{"formula": "antipolar orthorhombic (Pbca) Hf0.5Zr0.5O2 with Zn on 3.12% of the cation sites and compensating vacancies on 1.56% of the O sites", "case": "clamped to the polar phase's (001) plane at +2% biaxial strain, in its own lowest orientation, one quasi-random Zr16Hf15ZnO63 cell", "xc": "DFT-PBEsol", "remark": "not checked against measurements", "shortest edge of the pseudocubic cell [Å]": 4.930, "middle edge of the pseudocubic cell [Å]": 5.133, "longest edge of the pseudocubic cell [Å]": 5.341}